First-principles data

[transition-state theory on rev-vdW-DF2//r²SCAN+rVV10] amorphous Si3N4 with 4.3 NH2 and 4.3 NH per nm², etch step (*N)3Si(NH2) + HF(g) + NH3(g) → (*N)3SiF + NH3(g) + NH3(g) (HF replacing NH2, with NH3 as the proton's relay), at the Si that starts bonded to N at 1.73, N at 1.73, N at 1.79 and N at 1.79 Å, whose 1.73 Å bond breaks, 1.16 nm² cell (remark: r2SCAN+rVV10 missed its lab check on barriers; a proton is already shared or passed in the adsorbed state; its edge-sharing tetrahedra may be unusually reactive; one patch of a glass that a learned potential made; one site of one small amorphous model; the surface is metastable, as it has a lower form): log10 of the rate constant in s⁻¹ for passage from the adsorbed state through the TS at 25 °C = -5.7, log10 of the rate constant in s⁻¹ for passage from the adsorbed state through the TS at 250 °C = 2.3, log10 of the rate constant in s⁻¹ for passage from the adsorbed state through the TS at 600 °C = 6.6
[transition-state theory on HSE06-D3(BJ)//r²SCAN+rVV10 with a ωB97M-V cluster correction] α-cristobalite SiO2(101) with 4.9 single silanols per nm², reaction O-SiH2(SiH3)* + H2O → O-SiH2(OH)* + SiH4 (co-reactant's ligand exchange; following O-H* + Si3H8 → O-SiH2(SiH3)* + SiH4; the grafted Si is bonded to one O of the surface), 1.63 nm² cell (remark: r2SCAN+rVV10 missed its lab check on barriers): lg(k/s⁻¹) for passage over the barrier from the adsorbed state at 300 °C = -1.9, lg(k/s⁻¹) for passage over the barrier from the adsorbed state at 400 °C = 0.1
[transition-state theory on rev-vdW-DF2//r²SCAN+rVV10] Ge(110) surface with its remaining dangling bonds terminated by H, reaction SiCl3* + H* → SiCl2* + HCl(g) (elimination from an adsorbed fragment; the group's Cl leaves with the other site's H) at two bonded surface atoms (Ge-SiCl3 and Ge-H), 1.36 nm² cell (remark: not checked against measurements; a state with two lone dangling bonds may have a lower, spin-polarized form): log10 of the rate constant in s⁻¹ at 300 °C = -4.5, log10 of the rate constant in s⁻¹ at 400 °C = -1.9, log10 of the rate constant in s⁻¹ at 500 °C = 0.1
[transition-state theory on HSE06-D3(BJ)//r²SCAN+rVV10 with a ωB97M-V cluster correction] Si(111), with one OH on each top Si atom, etch step (*Si)3Si(OH) + HF(g) + HF(g) → (*Si)2SiF(OH) + *SiH + HF(g) (HF breaking the Si-Si back bond, with a second HF as the proton's relay), 1.15 nm² cell (remark: r2SCAN+rVV10 missed its lab check on barriers): log10 of the rate constant in s⁻¹ for passage from the adsorbed state through the TS at 25 °C = -23.1, log10 of the rate constant in s⁻¹ for passage from the adsorbed state through the TS at 250 °C = -7.1, log10 of the rate constant in s⁻¹ for passage from the adsorbed state through the TS at 600 °C = 1.6
[transition-state theory on r²SCAN+rVV10] hydroxylated α-Al2O3(0001), with 15.3 bridging OH per nm², reaction Fe(CO)5 → Fe(CO)4* + CO (neutral ligand's displacement), 1.37 nm² cell (remark: not checked against measurements): common logarithm of the rate constant in s⁻¹ for the adsorbed reactant to cross the barrier at 300 °C = -2.2, common logarithm of the rate constant in s⁻¹ for the adsorbed reactant to cross the barrier at 400 °C = 0.1